First-principles data

HSE run on CaSc2Pd2 in P4/mbm, neutral palladium self-interstitial, 30-atom supercell finished: D(E) averaged from about 0.4 eV below to about 0.4 eV above EF = 0.576 states/eV per atom
r²SCAN run on Nb6C3N in R3 finished: D(E) averaged from about 0.4 eV below to about 0.4 eV above EF = 0.424 states/eV per atom